Simulation summary

* monoclinic GaIn6As3Sb4 (Cm): DFT-r2SCAN mean bond length at the As site for 4-fold coordination 2.648 Å
* trigonal AlBaAs2O8 (P-3m1): DFT-r2SCAN (remark: doubtful: two programs disagree under PBEsol) mean bond length at the As site for 4-fold coordination 1.675 Å
* orthorhombic Ga6In2As3PSb4 (Fmm2): DFT-HSE06 mean bond length at the As site for 4-fold coordination 2.575 Å
* triclinic AlGa4InAs2N4 (P1): DFT-r2SCAN mean bond length at the As site for 4-fold coordination 2.477 Å
* orthorhombic CdSiAsP (I212121): DFT-r2SCAN mean bond length at the As site for 4-fold coordination 2.491 Å
* triclinic GaInAsP (P1): DFT-HSE06 mean bond length at the As site for 4-fold coordination 2.549 Å
* triclinic Al4In4AsP5Sb2 (P1): DFT-HSE06 mean bond length at the As site for 4-fold coordination 2.507 Å
* CsVAsPS7 (P1): DFT-HSE06 mean bond length at the As site for 4-fold coordination 2.171 Å
* orthorhombic Al2Ga3AsNP3 (C2221): DFT-r2SCAN mean bond length at the As site for 4-fold coordination 2.454 Å
* triclinic Be2GeSiAs2P2 (P1): DFT-r2SCAN mean bond length at the As site for 4-fold coordination 2.322 Å
* triclinic Ru4YAs10P2 (P1): DFT-r2SCAN mean bond length at the As site for 4-fold coordination 2.488 Å
* monoclinic Zn2Si2PSbAs2 (C2): DFT-PBEsol mean bond length at the As site for 4-fold coordination 2.420 Å, mean bond length at the Sb site for 4-fold coordination 2.573 Å
* orthorhombic Ag2SbAsSe2 (Pmn21): DFT-r2SCAN mean bond length at the As site for 4-fold coordination 2.613 Å
* In10N2AsP5Sb2 (Pm): DFT-PBEsol mean bond length at the As site for 4-fold coordination 2.595 Å, mean bond length at the P site for 4-fold coordination 2.533 Å
* In10N2As5PSb2 (Pm): DFT-PBEsol mean bond length at the As site for 4-fold coordination 2.606 Å, mean bond length at the P site for 4-fold coordination 2.549 Å
* Cs2AsPS6 (Imm2): DFT-HSE06 mean bond length at the As site for 4-fold coordination 2.172 Å
* monoclinic Al3Zn3As2PS3 (Cm): DFT-PBEsol mean bond length at the As site for 4-fold coordination 2.410 Å, mean bond length at the P site for 4-fold coordination 2.337 Å
* triclinic Al3InSbAs3 (P1): DFT-HSE06 mean bond length at the As site for 4-fold coordination 2.529 Å
* orthorhombic Pb2Mg2Cs4AsP3 (Fmm2): DFT-r2SCAN mean bond length at the As site for 4-fold coordination 2.922 Å
* orthorhombic Al8N2P4SbAs (Fmm2): DFT-r2SCAN mean bond length at the As site for 4-fold coordination 2.412 Å
* InAl5As6 (Pm): DFT-r2SCAN mean bond length at the As site for 4-fold coordination 2.489 Å
* Ag3AsO4 (R3c): DFT-r2SCAN (remark: doubtful: two programs disagree under PBEsol) mean bond length at the As site for 4-fold coordination 1.711 Å
* monoclinic Ag3ScAs2O8 (C2/m): DFT-HSE06 (remark: doubtful: two programs disagree under PBEsol) mean bond length at the As site for 4-fold coordination 1.694 Å
* Be2Ge2PAs3 (C2): DFT-r2SCAN mean bond length at the As site for 4-fold coordination 2.343 Å
* orthorhombic Au8Cs2Rb2AsP3 (C222): DFT-r2SCAN mean bond length at the As site for 4-fold coordination 2.437 Å
* Ga5As2Sb3 (Cm): DFT-r2SCAN mean bond length at the As site for 4-fold coordination 2.496 Å
* monoclinic AgSi2As3 (Cc): DFT-r2SCAN mean bond length at the As site for 4-fold coordination 2.441 Å
* SrPd2As3P (Imm2): DFT-r2SCAN mean bond length at the As site for 4-fold coordination 2.449 Å
* Ga6PSb3As2 (C2): DFT-HSE06 mean bond length at the As site for 4-fold coordination 2.507 Å, mean bond length at the Sb site for 4-fold coordination 2.615 Å
* monoclinic Al5AsP3Sb (Cm): DFT-r2SCAN mean bond length at the As site for 4-fold coordination 2.457 Å, mean bond length at the P site for 4-fold coordination 2.392 Å
* orthorhombic Au4K2AsPSe8 (P222): DFT-r2SCAN mean bond length at the As site for 4-fold coordination 2.365 Å
* monoclinic Ga8N2AsP3Sb2 (C2): DFT-HSE06 mean bond length at the As site for 4-fold coordination 2.446 Å, mean bond length at the P site for 4-fold coordination 2.381 Å